Computed values

wurtzite GaN with 41.7% Sc on the cation sublattice, fully relaxed, single Ga$_{28}$Sc$_{20}$N$_{48}$ SQS, single domain by GGA-PBEsol (remark: the same calculation in r2SCAN+rVV10 missed its lab check) → d33 20.4 pm/V, d31 -7.7 pm/V, d15 -3.3 pm/V, effective piezoelectric coefficient d33,f of a clamped film along c 10.27 pm/V
Hf$_{0.5}$Zr$_{0.5}$O$_{2}$ in the polar orthorhombic Pca2_1 structure with Gd replacing 12.5% and Ge replacing 6.25% of the cations, charge-balanced by vacancies on 3.12% of the O sites, stress-free, one Hf$_{13}$Zr$_{13}$Gd$_{4}$Ge$_{2}$O$_{62}$ SQS, monodomain, 1 = long axis, 3 = polarization direction with fluorite as the nonpolar reference by r²SCAN+rVV10 (remark: not checked against measurements) → d33 -1.7 pm/V, d31 1.3 pm/V, d32 -1.8 pm/V, d15 5.9 pm/V, d24 16.7 pm/V, effective piezoelectric coefficient d33,f of a clamped film along c -1.92 pm/V
wurtzite GaN with 8.33% Sb on the cation sublattice, fully relaxed, single Ga$_{44}$Sb$_{4}$N$_{48}$ SQS, single domain by r²SCAN (remark: the same calculation in r2SCAN+rVV10 missed its lab check) → d33 0.3 pm/V, d31 0.0 pm/V, d15 -2.8 pm/V, effective piezoelectric coefficient d33,f of a clamped film along c 0.29 pm/V
polar orthorhombic (Pca21) ZrO$_{2}$ with Ca on 6.25% of the cation sites and compensating vacancies on 3.12% of the O sites, stress-free, one Zr$_{30}$Ca$_{2}$O$_{62}$ SQS, monodomain, 1 = long axis, 3 = polarization direction with fluorite as the nonpolar reference by r²SCAN (remark: not checked against measurements; the polar phase is strongly distorted) → d33 1.0 pm/V, d31 5.9 pm/V, d32 -5.4 pm/V, d15 3.2 pm/V, d24 13.3 pm/V, effective piezoelectric coefficient d33,f of a clamped film along c 0.72 pm/V
Be-Ge co-doped wurtzite GaN with 8.33% Be and 8.33% Ge on the cation sites, fully relaxed, single Ga$_{40}$Be$_{4}$Ge$_{4}$N$_{48}$ SQS, single domain by HSE (remark: the same calculation in r2SCAN+rVV10 missed its lab check) → d33 2.2 pm/V, d31 -1.2 pm/V, d15 -2.4 pm/V, effective piezoelectric coefficient d33,f of a clamped film along c 1.62 pm/V
polar orthorhombic (Pca21) HfO2 with Sm on 18.8% of the cation sites and compensating vacancies on 4.69% of the O sites, stress-free, one quasi-random Hf26Sm6O61 cell, single domain, axis 1 the long one and 3 along the polarization as counted from fluorite by DFT-LDA (remark: not checked against measurements; the polar phase is strongly distorted) → d33 -2.6 pm/V, d31 1.0 pm/V, d32 0.0 pm/V, d15 3.1 pm/V, d24 7.9 pm/V, effective piezoelectric coefficient d33,f of a clamped film along c -2.03 pm/V
polar orthorhombic (Pca21) Hf0.5Zr0.5O2 with Sn on 12.5% of the cation sites, stress-free, one quasi-random Hf14Zr14Sn4O64 cell, single domain, axis 1 the long one and 3 along the polarization as counted from fluorite by DFT-LDA (remark: not checked against measurements) → d33 -3.7 pm/V, d31 -3.8 pm/V, d32 -1.7 pm/V, d15 -3.1 pm/V, d24 6.3 pm/V, effective piezoelectric coefficient d33,f of a clamped film along c -5.29 pm/V
polar orthorhombic (Pca21) Hf0.5Zr0.5O2 with Ge on 3.12% of the cation sites and uncompensated vacancies on 1.56% of the O sites, stress-free, one quasi-random Zr16Hf15GeO63 cell, single domain, axis 1 the long one and 3 along the polarization as counted from fluorite by HSE (remark: not checked against measurements) → d33 -1.9 pm/V, d31 -4.0 pm/V, d32 -2.2 pm/V, d15 -4.9 pm/V, d24 6.5 pm/V, effective piezoelectric coefficient d33,f of a clamped film along c -3.63 pm/V
Sc-doped wurtzite GaN with Sc on 50% of cation sites, confined to alternate (0001) planes, Ga$_{24}$Sc$_{24}$N$_{48}$ supercell, zero stress, monodomain by DFT-LDA (remark: the same calculation in r2SCAN+rVV10 missed its lab check) → d33 17.4 pm/V, d31 -6.6 pm/V, d15 -5.7 pm/V, effective piezoelectric coefficient d33,f of a clamped film along c 8.83 pm/V
wurtzite ZnO with 8.33% Sr on the cation sublattice, fully relaxed, single Zn$_{44}$Sr$_{4}$O$_{48}$ SQS, single domain by r²SCAN (remark: the same calculation in r2SCAN+rVV10 missed its lab check) → d33 14.8 pm/V, d31 -7.2 pm/V, d15 -13.8 pm/V, effective piezoelectric coefficient d33,f of a clamped film along c 6.85 pm/V
wurtzite-phase Al$_{0.75}$Sc$_{0.25}$N in which 2.08% of the anions are replaced by carbon and 2.08% by oxygen, fully relaxed, single Al$_{36}$Sc$_{12}$CN$_{46}$O SQS, single domain by GGA-PBEsol (remark: the same calculation in r2SCAN+rVV10 missed its lab check) → d33 20.1 pm/V, d31 -7.2 pm/V, d15 -2.7 pm/V, effective piezoelectric coefficient d33,f of a clamped film along c 11.69 pm/V
polar Pca2₁ phase of HfO$_{2}$ with 3.12 cat.% Sc and 3.12 cat.% Ta, stress-free, one Hf$_{30}$ScTaO$_{64}$ SQS, monodomain, 1 = long axis, 3 = polarization direction with fluorite as the nonpolar reference by DFT-LDA (remark: not checked against measurements) → d33 -2.5 pm/V, d31 -1.6 pm/V, d32 -1.8 pm/V, d15 -1.7 pm/V, d24 7.4 pm/V, effective piezoelectric coefficient d33,f of a clamped film along c -3.61 pm/V
Li-Sc co-doped wurtzite ZnO with 25% Li and 25% Sc on the cation sites, fully relaxed, single Zn$_{24}$Li$_{12}$Sc$_{12}$O$_{48}$ SQS, single domain by HSE (remark: the same calculation in r2SCAN+rVV10 missed its lab check; uncertain, as one strain is very soft) → d33 85.2 pm/V, d31 -33.3 pm/V, d15 -4.2 pm/V
ZrO$_{2}$ in the polar orthorhombic Pca2_1 structure with Y replacing 3.12% and Ga replacing 3.12% of the cations, charge-balanced by vacancies on 1.56% of the O sites, stress-free, one Zr$_{30}$YGaO$_{63}$ SQS, monodomain, 1 = long axis, 3 = polarization direction with fluorite as the nonpolar reference by r²SCAN (remark: not checked against measurements) → d33 -1.3 pm/V, d31 -2.9 pm/V, d32 -2.9 pm/V, d15 -2.6 pm/V, d24 11.0 pm/V, effective piezoelectric coefficient d33,f of a clamped film along c -3.08 pm/V
polar Pca2₁ phase of Hf$_{0.5}$Zr$_{0.5}$O$_{2}$ with 3.12 cat.% Gd and 3.12 cat.% Ta, stress-free, one Hf$_{15}$Zr$_{15}$GdTaO$_{64}$ SQS, monodomain, 1 = long axis, 3 = polarization direction with fluorite as the nonpolar reference by HSE (remark: not checked against measurements) → d33 -1.8 pm/V, d31 -4.8 pm/V, d32 -1.8 pm/V, d15 -4.0 pm/V, d24 6.5 pm/V, effective piezoelectric coefficient d33,f of a clamped film along c -3.57 pm/V
Mg-Ti co-doped wurtzite Al$_{0.67}$Sc$_{0.33}$N with 2.08% Mg and 2.08% Ti on the cation sites, fully relaxed, single Al$_{30}$Sc$_{16}$TiMgN$_{48}$ SQS, single domain by HSE (remark: the same calculation in r2SCAN+rVV10 missed its lab check) → d33 25.6 pm/V, d31 -9.0 pm/V, d15 -2.1 pm/V, effective piezoelectric coefficient d33,f of a clamped film along c 13.44 pm/V